{"formula": "monoclinic HfO2", "sg": "P21/c", "case": "Sr on Hf's site next to interstitial Li, net spin 1 μB at charge +2 and 0 μB at charge +1", "xc": "DFT-HSE06", "remark": "such energies were too low in their lab check", "vertical emission energy for radiative capture of an electron by the defect in charge state +2 [eV]": 4.04}